Simulation summary

A zinc vacancy neighboring the hydrogen interstitial (V_Zn–H_i) in wurtzite zinc oxide (charge +1, spin 1, about Cs symmetry, nucleus: Zn with 4 O at 1.94 to 2.01 Å, 2.01 Å from the atom with the most spin, mean of 2 alike, the higher in isotropic coupling's size of 2 such) was studied in DD-PBE0 on HSE06 geometries, where its ⁶⁷Zn quadrupolar coupling constant CQ equals 17.7 MHz and its Voronoi atomic spin population ρ equals 0.006 electrons.
Within r²SCAN-D4//rev-vdW-DF2, solid Ti(C5H4tBu)2Cl2 (molecular solid, space group P21, 2 formula units in the primitive cell) (remark: the same calculation in rev-vdW-DF2 missed its lab check on differences between like compounds) is found to have a static sublimation energy without vibrational contributions of 125.9 kJ/mol, a sublimation enthalpy at 298 K, estimated as the static lattice energy magnitude minus 2RT of 120.9 kJ/mol and a D4 contribution to ΔE_sub (static) of 73.9 kJ/mol.
Within r²SCAN with a full core hole, an O atom (neighbours In at 2.08 Å (which has 5 O), In at 2.12 Å (5 O), In at 2.33 Å (6 O), In at 2.34 Å (6 O)) in amorphous InGaZnO4 of low density (5.53 g/cm³) (defect-free, quenched sample 1, 1 eV broadening, energy scale calibrated to ZnO's measured peak) (remark: not checked against measurements; a learned potential made the glass) is found to have an oxygen K-edge photoabsorption cross section at peak 1 of 2 of 1.27 Mb and an O K-edge XANES peak height (absolute cross section, 2nd of 2 peaks) of 0.60 Mb.
Within r²SCAN on r²SCAN+rVV10 geometries, the reaction Al-N + H2O → Al-OH + H-N of one molecule with one Al-N bond in AlN glass (at one 2.04 Å bond chosen for a low-lying TS, where the attacked Al has 4 N neighbors and the leaving N has 4 Al, at 87°, 114° and 116° to the bond) (remark: barely checked against measurements; a learned potential made the glass; probably about 0.2 eV too low, to judge by coupled cluster on molecules; the search is unsure in glasses with a metal) is found to have a TS energy (relative to the isolated molecule and bare glass) of 0.44 eV and a reaction barrier measured from the molecule's most stable state beside the bond of 0.14 eV.